Crystal & Space group & Functional & Inversion energy by G0W0 (negative if inverted) [eV] & Margin of the class by G0W0 [eV] \\
\hline
Sc2NiS & Cmcm & G0W0 from HSE06 with spin-orbit coupling & 0.17 & 0.17 \\
tetragonal Ga$_2$SiTe & I$\bar{4}$2d, tetragonal & G0W0 from HSE06 with spin-orbit coupling & 1.70 & 1.70 \\
CdZnTe2 & I-42d & G0W0 from HSE06 with spin-orbit coupling & 1.88 & 1.88 \\
monoclinic GeAs & - & G0W0 from HSE06 with spin-orbit coupling & 1.17 & 1.17 \\
monoclinic LaSeS & P2$_1$/c, monoclinic & G0W0 from HSE06 with spin-orbit coupling & 2.11 & 2.11 \\
rock-salt HfC & Fm$\bar{3}$m, cubic & G0W0 from HSE06 with spin-orbit coupling & -1.73 & 0.46 \\
cubic ordered AlSb$_{0.75}$As$_{0.25}$ & P$\bar{4}$3m, cubic & G0W0 from HSE06 with spin-orbit coupling & 1.73 & 1.73 \\
rhombohedral Y$_2$GeCl$_2$ & R$\bar{3}$m, rhombohedral & G0W0 from HSE06 with spin-orbit coupling & 1.33 & 1.33 \\
zinc-blende GaAs & - & G0W0 from HSE06 with spin-orbit coupling & 1.63 & 1.63 \\
tetragonal Al$_6$MoHf & P4/mmm, tetragonal & G0W0 from HSE06 with spin-orbit coupling & -2.44 & 0.10 \\
Ga2GeTe & I-42d & G0W0 from HSE06 with spin-orbit coupling & 1.21 & 1.21 \\
Sc2OsPt & Fm-3m & G0W0 from HSE06 with spin-orbit coupling & -0.82 & 0.25 \\